According to harmonic transition-state theory on RPBE//rev-vdW-DF2, the reaction Ir(EtCp)(chd)* → Ir(cyclo[CH2CHCHCHCHCH])(EtCp)* + H* on Ir(211) precovered with 7.7 NH per nm² (1.82 nm² cell, chd: 1,3-cyclohexadiene) (remark: may be too fast, as any rise to the separated fragments isn't counted) has a log10 of the reactive uptake coefficient at 300 °C, excluding site blocking by the layer of -32.6. At the HISS level, substitutional N on an O site near the amorphous HfO2/amorphous In2O3 interface (a-In2O3 side of interface 1, d = 0.6 Å) (remark: one site in one model; the glass itself may hold the carrier; includes a wider rearrangement of the stack; the same calculation in HSE06 missed its lab check) shows a thermodynamic transition level ε(+2/-1) relative to the valence band maximum of amorphous In2O3 of 2.80 eV. According to PBE0-D3(BJ)//ωB97X-D3(BJ), the gas-phase ion-pair formation e⁻ + AsH2(NMe2) → AsH2⁻ + NMe2⁺ (rearranged) + e⁻ (remark: not checked against measurements) has a thermochemical threshold at 0 K of 6.90 eV. According to PBEsol on HSE06 geometries, Pt on Hf's site in HfZrO4 [Pc] (polar orthorhombic phase, Hf and Zr in alternate (001) planes, charge -3, spin 1/2, about C1 symmetry, nucleus: O with 1 Hf at 1.99 Å, 1 Zr at 2.07 Å and 1 Pt at 2.26 Å, 2.26 Å from the atom with the most spin) (remark: this charge is never the stable one) has a ¹⁷O Fermi contact term of -85.3 MHz, an electron–nuclear dipolar coupling constant T for ¹⁷O (A∥ = A_iso + 2T) of -22.6 MHz, a nuclear quadrupole coupling constant of ¹⁷O of -3.87 MHz and a Voronoi atomic spin population ρ of 0.150 electrons. At the HSE06-D3(BJ)//r2SCAN+rVV10 level, the reaction OH* + tBuOH → OtBu* + H2O (surface group's replacement) on hydroxylated m-HfO2(-111) (2.3 terminal OH nm⁻², 2.3 bridging OH nm⁻²) (cell area 1.31 nm²) (remark: not checked against measurements) shows an adsorption energy prior to reaction (negative values indicate binding) of -1.45 eV, an E(separated products) − E(separated reactants) of -0.19 eV, a reaction energy ΔE at the best site sampled, with reactants and products at infinite separation of -0.33 eV, an energy of reaction with all products still adsorbed, relative to the isolated reactants of -1.02 eV and a gaseous product desorption energy of 0.84 eV. At the rev-vdW-DF2//r2SCAN+rVV10 level, the reaction H2O(g) → OH* + H* (dissociative adsorption; OH goes to the Al atom and H to the Sb atom) at two bonded surface atoms (bare Al and bare Sb) on clean AlSb(110) (1.61 nm² cell) (remark: r2SCAN+rVV10 missed its lab check on barriers) shows a transition-state energy relative to the adsorbed state of 1.02 eV, a transition-state energy relative to the separated reactants of -0.05 eV and a reverse barrier height Eb,rev of 0.81 eV. According to binary-encounter-Bethe (BEB) theory on G0W0 levels//ωB97X-D3(BJ), gaseous OsCp (name: (cyclopentadienyl)osmium) (remark: not checked against measurements; a structure keeps a stray imaginary mode) has a total electron ionization cross section at 8 eV of 0.804 Å², a total electron ionization cross section at 10 eV of 2.48 Å², a total electron ionization cross section at 12 eV of 4.19 Å², a total electron ionization cross section at 15 eV of 6.66 Å², a total electron ionization cross section at 20 eV of 10.7 Å² and a total electron ionization cross section at 30 eV of 16.0 Å². According to PBEsol, a rutile TiO2 supercell (16 formula units) with 1 Sc and 1 V substituting for Ti atoms (lowest-energy configuration found, relaxed at zero stress, space group Cm, ideal rutile axes a ≤ b, single domain, clamped, 0 K) (remark: the same calculation in r2SCAN+rVV10 missed its lab check; the cell is polar, so this may be a frozen ferroelectric's response; undoped rutile TiO2 comes out much too soft) has an effective k value along c over ±1 MV/cm of 272, a field-induced polarization at 1 MV/cm along c (stiffer field polarity) of 20.11 μC/cm2, an electrostatic energy density stored under a c-axis field of 1 MV/cm in the stiffer sense of 8.50 J/cm³, a P_ind (1 MV/cm, c axis, softer polarity) of 27.87 μC/cm2 and a dielectric energy storage density at 1 MV/cm along the more polarizable of the +c and −c directions of 11.02 J/cm³. According to r2SCAN, O_i diffusion in dimolybdenum carbide [Pbcn, no. 60] (top of the minimum-energy path for diffusion along [001], 4 Mo and 2 C in the coordination shell of O) (remark: rough, from a coarse k-mesh) has a relaxation volume of 7.5 Å³. At the rev-vdW-DF2 level, the reaction Al(acac)I* → Al(acac)* + I* on Al/Cu-terminated θ-CuAl2(101) (acac: acetylacetonate) (remark: this method missed its lab check) shows a forward barrier Ea,fwd, referenced to the adsorbed reactant of 0.43 eV. According to rev-vdW-DF2, the band of the Al-O stretch of OH bonded to two Al and Hf (one mode per cell) at the reacting site before the step O-HfCl3* + H2O → O-HfCl2(OH)* + HCl (earlier: HfCl4 binds at O-H and loses Cl as HCl) on hydroxylated α-Al2O3(0001), with 15.3 bridging OH per nm² (1.4 nm² cell) (remark: such values missed their lab check in r2SCAN+rVV10; less sure, as it couples to atoms that were held) has a harm. freq. of 615 cm⁻¹. At the HSE06 level, the (Al_C + Al_C) complex in diamond (carbon) (charge +1, spin 1/2, about Cs symmetry, nucleus: C with 4 C at 1.50 to 1.56 Å, 1.5 Å from the atom with the most spin) shows an A(¹³C) principal value (smallest in magnitude) of -8.96 MHz, an A(¹³C) principal value (second largest in magnitude) of -13.6 MHz, a largest-magnitude principal component of the carbon-13 HFC tensor of -14.8 MHz and a core polarisation term of the ¹³C isotropic HFCC of -0.13 MHz. At the r2SCAN+rVV10 level, the tetragonal P42/nmc phase of HfO2 with Sr on 3.12% of the cation sublattice, 1.56% of O sites vacant for charge compensation and a further 1.56% vacant without compensation (unstressed, disorder represented by a single Hf31SrO62 quasirandom cell) (remark: this method missed its lab check; the tetragonal cell is distorted, and is tetragonal only on average) shows a mean static dielectric constant at fixed strain of 27.8, a lowest principal clamped static permittivity ε^S of 21.2, an intermediate principal clamped static permittivity ε^S of 29.8 and a highest principal component of the static clamped-strain permittivity of 32.3. At the r2SCAN+rVV10 level, a single Pd adatom on bare NiSi(010), in the setting Pnma, whose b is the shortest axis (remark: this method missed its lab check on barriers; a lower route may have been missed; probably depends on the cell's size; the thin slab distorts; the surface is metastable, as it has a lower form) shows an activation energy for adatom hopping along the easiest direction of 0.578 eV. According to PBEsol, C in fcc Cu: grain-boundary diffusion, Σ9 (114)[1-10] symmetric tilt (remark: the same calculation in r2SCAN missed its lab check) has an activation energy for migration of interstitial C along [1-10] of 0.82 eV and an activation energy for migration of interstitial C along [22-1] of 1.48 eV. According to HSE06, the point defect W_i in stibnite antimony trisulfide [Pnma, no. 62] (remark: a lower state may be missing; spin-orbit coupling matters here, and is left out; less sure for a partly filled d or f shell; an unsure finite-size correction; this method missed its lab check) has a trap level Et − Ev (6+/5+) of 0.55 eV and a trap depth Ec − Et (6+/5+) of 1.29 eV. At the DD-RSH-CAM level, the point defect Mn_Mo in 2H-molybdenum ditelluride (remark: this charge state isn't settled) shows a r_min(Mn–Te), charge state q = 0 of 2.74 angstrom, a distance of the Mn atom from the lattice site, charge 0 of 0.10 angstrom, a r_min(Mn–Te), charge state q = -1 of 2.73 angstrom, a distance of the Mn atom from the lattice site, charge -1 of 0.16 angstrom, a r_min(Mn–Te), charge state q = -3 of 2.72 angstrom and a distance of the Mn atom from the lattice site, charge -3 of 0.02 angstrom. At the r2SCAN+rVV10 level, a 6-atom Bi cluster on bare β-Si3N4(0001) (lowest flat-lying form) (remark: the surface is metastable, as it has a lower form) shows a minimum Bi-Bi interatomic distance in the cluster of 3.16 angstrom, a shortest bond length to surface N of 2.18 angstrom, a cluster net charge from Bader analysis of 2.63 e, a net Hirshfeld spin moment of the cluster of 0.0 Bohr magnetons and an adhesion energy relative to the free cluster frozen in its supported geometry (positive = bound) of 15.86 eV. According to r2SCAN, N diffusion along the coincidence interface of Ir(111) with N-terminated WC-type TaN(0001) (16:13 surface unit cells, twist angle 13.9°, in-plane strain in TaN of 2.7% and 2.7%) (remark: this method missed its lab check; an idealized interface; some host atoms leave their sites in the lowest form) has a segregation energy from the Ir lattice interior, most stable bulk site as reference (negative = stable segregation) of -1.52 eV. According to harmonic transition-state theory on rev-vdW-DF2, ZrF4* + AlCl2* → AlCl2F* + ZrF3* on the Al-terminated (110) surface of D0₂₃ ZrAl3 (remark: this method missed its lab check on barriers) has a log10(kf/s⁻¹) at 200 °C, per site at unit coverages of 5.6, a log10(kf/s⁻¹) at 300 °C, per site at unit coverages of 6.9, a log10(kf/s⁻¹) at 400 °C, per site at unit coverages of 7.8 and a log₁₀(k_−1/s⁻¹), reverse step, per site with θ = 1 for each reacting adsorbate, T = 300 °C of 10.8. According to PBEsol on HSE06 geometries, Bi on Si's site in Si2N2O [Cmc21] (charge 0, spin 1/2, about C1 symmetry, nucleus: N with 2 Si at 1.70 to 1.71 Å and 1 Bi at 2.10 Å, 3.35 Å from the atom with the most spin) has a ¹⁴N Fermi contact hyperfine constant of 17.5 MHz, an axial part b of the ¹⁴N hyperfine interaction (A∥ = a_iso + 2b) of 4.64 MHz, a ¹⁴N nuclear quadrupole coupling constant of -2.35 MHz and a Voronoi atomic spin population ρ of 0.087 electrons. At the rev-vdW-DF2 level, the reaction Mo((CH3)3CN)2(N(CH3)2)2* → Mo((CH3)3CN)2(CH3NCH2)(N(CH3)2)* + H* on Si-terminated Mo5Si3(110) (remark: this method puts whole depositions too far uphill) shows a reaction energy with each species adsorbed separately of -0.07 eV. According to r2SCAN, cobalt [P6_3/mmc, no. 194] (uniaxial tension along [0001] superimposed on a constant hydrostatic pressure of 8 GPa, other stress components relaxed, stress and strain relative to the hydrostatic state) (remark: not checked against measurements; this functional wrongly puts hcp cobalt above fcc, which may make its peak early; in PBEsol an instability sets in before the peak) has a theoretical tensile strength, taken at the first true-stress peak of 46.5 GPa and a critical engineering strain εc at peak tensile stress of 32.5 %. According to LAK on r2SCAN geometries, a Ga atom (bonded to 4 O; 3.41 Å from the defect) at interstitial H (charge -1; as H on metal; nearest metals In at 1.9 Å, In at 1.9 Å, In at 2.8 Å, Ga at 3.0 Å and Ga at 3.1 Å) in amorphous InGaZnO_x (In/Ga/Zn molar ratio 2/3/1) (remark: such values missed their lab check; a learned potential made the glass; usually not the lowest form at this charge; includes a lasting rearrangement of the glass) has a ⁷¹Ga C_Q of -18.2 MHz.